Q: What does LDA give for AuLi [P63/mmc]?
A: The density of states within about 0.2 eV of the Fermi energy is 0.239 states/eV per atom and the mean Fermi speed is 8.265 10⁵ m/s.

Task: estimate the PBE+D4 result for tetragonal SrCd$_2$Ag [P4/mmm, #123] (using the SrIn$_2$Ag cell parameters) (remark: doubtful).
Answer: density of states within about 0.2 eV of the Fermi energy 0.478 states/eV per atom

Task: estimate the r²SCAN result for hexagonal WOTe [P-6m2, #187].
Answer: density of states within about 0.2 eV of the Fermi energy 0.234 states/eV per atom

Q: What does GGA-PBE give for TaSi3C4 [P3m1] (+0.8% uniaxial strain along [0001])?
A: The density of states within about 0.2 eV of the Fermi energy is 0.362 states/eV per atom.

Q: What does PBE+D3(BJ) give for monoclinic ReWS$_4$ [Pm, #6] (uniaxial strain ∥ [100]: -1.5%)?
A: The density of states within about 0.2 eV of the Fermi energy is 0.463 states/eV per atom, the E$_{strained}$ − E$_{unstrained}$ is 1.931 meV/atom and the longitudinal stress in uniaxial tension (+) or compression (−) is -2.464 GPa.

Q: What does WC give for cubic AuMn [Pm-3m, #221] (remark: not the ground state)?
A: The density of states within about 0.2 eV of the Fermi energy is 0.598 states/eV per atom, the mean Fermi speed is 6.189 10⁵ m/s, the spin polarisation near the Fermi level is -47.18 % and the largest single-site spin moment (m$_{max}$) is 3.878 μ_B.
In experiments on AuMn (distorted CsCl type, P4/mmm), the ordered moment is 3.5 μB (for Mn).

Task: estimate the GGA-PBEsol result for trigonal HfTa$_2$C$_2$Si [P-3m1, #164] (at a pressure of 2.5 GPa).
Answer: density of states within about 0.2 eV of the Fermi energy 0.572 states/eV per atom

Task: estimate the rSCAN result for α-MoSi$_2$ [I4/mmm, #139] (at a pressure of 16 GPa).
Answer: density of states within about 0.2 eV of the Fermi energy 0.072 states/eV per atom